With r2SCAN meta-GGA, we obtain for W_Ga with an additional H near the a-SiO2/a-InGaZnO4 interface, model 2 (a-InGaZnO4 side of interface 1, d = 6.8 Å) (remark: one site in one model; this method missed its lab check) an O-H bond length, charge state +4 of 1.003 angstrom, an oxygen–hydrogen harmonic stretching wavenumber, charge state +4 of 2931 cm-1, an anharmonic O-H stretch vibration wavenumber, q = +4 of 2427 cm-1, a harmonic O-D stretching-mode wavenumber in the +4 charge state of 2134 cm-1 and an anharmonic O–D stretching-mode wavenumber (q = +4) of 1881 cm-1.
Calculations on H_i in a-Ga-Zn-O (Ga:Zn = 1:1) (number of atoms: 162, sample index: 6, Fermi level: CBM, reference: ½H2) with HISS (remark: a learned potential made the glass; not checked against measurements; includes a lasting rearrangement of the glass) yield a minimum formation energy across sites in the -1 charge state (O–H configuration with two electrons trapped nearby) of 0.04 eV.
Calculations on the reaction Rh(C2H4)2(Cp)* → Rh(cyclo[CCHCHCHCH])(C2H4)2* + H* on Rh(111) precovered with 5.7 NH per nm² (1.57 nm² cell) with RPBE//rev-vdW-DF2 (remark: it binds differently on the clean surface) yield a ΔE_a,app (covered − clean), with gas-phase reference states of 0.81 eV.
With HSE06 ΔSCF on r²SCAN+rVV10 geometries, we obtain for a Cl atom (bonded to Ge; accepting an H bond from O; one of 2 alike) of intact adsorbed GeCl2 on low-cristobalite SiO2 (101) facet terminated by single silanols at 4.9/nm² (surface concentration Γ = 0.61 nm⁻²) (remark: its lab check passed, but had no case like this) a Cl 2p3/2 BE (vs. E_vac of the adsorbate-free surface, one-point calibration to experiment) of 204.56 eV.
With RPBE, we obtain for the Mo (bcc) grain boundary (Σ3, twist, (110) plane) with P solute (area per solute atom of 0.84 nm²) (remark: only its sign in r2SCAN was checked against measurements) a change in Griffith work of interfacial separation per solute atom (Rice-Wang, negative if embrittling), solute kept at the site where cleavage finds it of -1.47 eV.
Calculations on gamma-ZrH (P42/mmc) with RPBE//rev-vdW-DF2 (remark: not checked against measurements) yield a formation free energy at 200 °C including harmonic vibrational contributions, with solid Zr and H2 gas at 1 bar as reference states of -0.172 eV atom⁻¹, a formation free energy at 300 °C including harmonic vibrational contributions, with solid Zr and H2 gas at 1 bar as reference states of -0.135 eV atom⁻¹ and a formation free energy at 400 °C including harmonic vibrational contributions, with solid Zr and H2 gas at 1 bar as reference states of -0.097 eV atom⁻¹.
Calculations on initially bare AlN(10-10), after replacing 3.2 N per nm² by 3 Cl each (0.93 nm^2 surface supercell) with r²SCAN+rVV10 (remark: from a provisional projection) yield a ⟨ICOHP⟩ of intact Al–N back bonds, before modification, surface Al sites taking up 2 added Cl of -5.95 eV and an avg. ICOHP (Al–N back bonds, intact), after modification, surface Al bound to 2 added Cl of -5.09 eV.
With r2SCAN meta-GGA, we obtain for Va_O in monoclinic hafnium dioxide (P21/c, No. 14) (energetically preferred configuration in each charge state) (remark: the supercell may bias an open shell's anisotropy; not checked against measurements) a dE_f/dε_∥ ((001) biaxial strain, tension positive, charge state +1, E_F = E_VBM) of 40 meV/% and a ∂E_form/∂ε for [100] uniaxial loading with free lateral relaxation, tensile strain positive, charge +1, Fermi energy at the VBM of 35 meV/%.
Calculations on the transformation of SiF3(OB(OH)2) into SiF3(OP(O)(OH)2) by aqueous H3PO4 with release of B(OH)3 (undissociated species, c = 1 mol/L, pure H2O as implicit solvent only) with DLPNO-CCSD(T)/CBS//B3LYP-D4 plus ωB97M-V/SMD solvation (remark: checked against only a few measurements) yield a G(products) − G(reactants) at 25 °C of 9.0 kJ/mol.
With LAK on r²SCAN geometries, we obtain for R3m InGaZnO4 with 2.78% of the O atoms replaced by H (1.4×10²¹ cm⁻³) (crystal with Ga and Zn in separate layers, periodic array of neutral dopants, site beside 1 Ga and 3 Zn, at the undoped r2SCAN lattice, site symmetry m, no spin-orbit coupling) (remark: the same calculation in HSE06 missed its lab check) a calculated shift in bandgap energy from the undoped to the doped crystal (host-like band edges) of 0.303 eV.
Calculations on gaseous PtF4 (name: platinum tetrafluoride) with ωB97X-D3(BJ) yield a center-to-ligand d_min(Pt–F) of 1.816 angstrom, a longest center-to-ligand Pt–F distance of 1.869 angstrom, a smallest ∠(F–Pt–F) of 90 degrees and a maximum F–Pt–F valence angle of 180 degrees.
Calculations on the reaction Si-O + H2O → Si-OH + H-O of one molecule with one Si-O bond in B-doped silica glass with B/Si = 4/15 (simulated as Si30B8O72) (for one 1.62 Å Si–O bond chosen for its low-energy transition state, attacked Si coordinated by 4 O, leaving O by 2 Si, Si–O–Si angle 149°) with r²SCAN+rVV10 (remark: this method missed its lab check on reaction energies; the glass is a bond-switching model) yield a reaction free energy (25 °C, 1 bar of each gas) of 0.11 eV, a reaction free energy (400 °C, 1 bar of each gas) of 0.69 eV and a reaction free energy (900 °C, 1 bar of each gas) of 1.42 eV.
Calculations on the aqueous cleavage of the In-O bond of In(OH)2(H2O)-OIn(OH)2(H2O) (a cluster model of In2O3) by HCl (3 further explicit waters, etchant at 1 mol/L, its parts already together, an alternative to the lowest path found, a path on which the metal first binds the new group) with PBE0-D3(BJ)/SMD//B3LYP-D4 (remark: this method missed its lab check; the metal has fewer neighbors than in many solids, so may react far more easily than its film; the metal may hold too few waters; ωB97M-V's barriers on metals are below measured ones; forms with a further bridge, which can be much lower, were left out) yield an overall free-energy barrier ΔG‡ (25 °C, largest climb from the reactants or any earlier minimum) of 35.1 kJ/mol.
Calculations on a 2-atom Ti cluster on bare cubic TaN(100), distorted (lowest form found, unreacted with the surface) with r²SCAN+rVV10 (remark: this method missed its lab check; rests on an intact structure that is metastable against reacting with the surface; the slab's magnetism may be an artefact; a soft, vacancy-free slab, unlike the real crystal) yield an island binding energy per atom with respect to well-separated adatoms (> 0 if bound) of 0.54 eV, a binding energy of one atom to the rest of the adsorbed cluster, relative to an isolated adatom (positive if bound) of 1.08 eV, a ΔE per atom relative to bulk metal of 0.88 eV and a cohesive energy per atom of the adsorbed cluster, including its bonding to the surface, vs. free atoms (positive = bound) of 3.99 eV.
Calculations on the Mg_In–F_O complex in cubic indium sesquioxide (charge +1, spin 1/2, on the In site with 6 O at a mean 2.18 Å, about C1 symmetry, nucleus: In with 6 O at 2.13 to 2.30 Å, 4.83 Å from the atom with the most spin) with PBEsol on HSE06 geometries (remark: the isotropic part lacks core polarization) yield an isotropic part of the ¹¹⁵In hyperfine interaction of -60.0 MHz and an axial component of the ¹¹⁵In hyperfine tensor, (A∥ − a_iso)/2 of 2.40 MHz.
Calculations on the gas-phase silylation SiH2Cl2 + SiH2Cl2 → SiH2ClSiHCl2 + HCl with transition-state theory with Eckart tunneling on CCSD(T)//ωB97X-D3(BJ) (remark: not checked against measurements) yield a log10 of the high-pressure-limit rate constant (cm³ molecule⁻¹ s⁻¹) at 100 °C of -50.1, a log10 of the high-pressure-limit rate constant (cm³ molecule⁻¹ s⁻¹) at 200 °C of -42.5, a log10 of the high-pressure-limit rate constant (cm³ molecule⁻¹ s⁻¹) at 300 °C of -37.5 and a log10 of the high-pressure-limit rate constant (cm³ molecule⁻¹ s⁻¹) at 400 °C of -34.0.